(010) RbLiMoO4 surface [#9] by r²SCAN → surface energy per unit area 0.4 J m-2
(111) Sr2Ta2O7 surface [#227] by r²SCAN (remark: may be polar) → surface energy per unit area 2.0 J m-2
(0001) SrMg2P2 surface [#164] by r²SCAN → surface energy per unit area 0.8 J m-2
(210) Tm2CdGe2 surface [#127] by r²SCAN → surface energy per unit area 1.2 J m-2
Ti3MoGa2 [P-3m1], (11-20) surface by GGA-PBEsol → surface energy per unit area 2.3 J m-2
(001) Sr2Ti2As2OF2 surface [#139] by r²SCAN (remark: may be polar) → surface energy per unit area 1.0 J m-2
MgHgSn2P4 [I-4], (110) surface by r2SCAN+rVV10 → surface energy per unit area 0.8 J m-2
(10-1) Ba3SrCa2W2O12 surface [#1] by r2SCAN+rVV10 → surface energy per unit area 1.2 J m-2
(010) Ag2SnTe2Se surface [#36] by r²SCAN → surface energy per unit area 0.2 J m-2
(101) Nb4NiGe surface [#124], ISPIN = 1 by r²SCAN → surface energy per unit area 2.4 J m-2
Mg4NiIn [Immm], (001) surface, no spin by r²SCAN → surface energy per unit area 0.8 J m-2
(010) Ca2Zn7Ga surface [#38] by r²SCAN → surface energy per unit area 1.0 J m-2
CaBeSe2 [I-42d], (103) surface by r²SCAN → surface energy per unit area 0.5 J m-2
(001) Cu2Al2SeS3 surface [#5] by r²SCAN → surface energy per unit area 0.6 J m-2
(010) MgPdAu4 surface [#12] by r²SCAN → surface energy per unit area 1.1 J m-2
(210) ScHf5Si4 surface [#83] by r²SCAN → surface energy per unit area 2.1 J m-2
Zn4B6O13 [I-43m], (211) surface by r2SCAN+rVV10 → surface energy per unit area 1.5 J m-2
(11-23) Sr2Zr7O16 surface [#148] by r2SCAN+rVV10 → surface energy per unit area 1.1 J m-2
HfTi2O6 [C2/m], (001) surface by r²SCAN → surface energy per unit area 1.0 J m-2
(110) Ti2TaSn surface [#63] by r²SCAN → surface energy per unit area 1.6 J m-2
(110) Li2EuSiS4 surface [#121] by r²SCAN → surface energy per unit area 0.6 J m-2
CsNdZnTe3 [Cmcm], (011) surface by r2SCAN+rVV10 → surface energy per unit area 0.4 J m-2
(001) Sr4Nb3O10 surface [#61] by r²SCAN → surface energy per unit area 0.8 J m-2
Gd2ICl5 [Amm2], (104) surface by r²SCAN → surface energy per unit area 0.1 J m-2